[PET-MAD-S 1.6 (machine-learned potential)] ZnHg3S2Te2 [Pmm2], in the Cd3ZnS2Te2 lattice (remark: without LO-TO splitting): top zone-centre optical mode = 253 cm^-1
[SOGGA11] SnNbTi2 [P4/mmm] (remark: without LO-TO splitting): top zone-centre optical mode = 242 cm^-1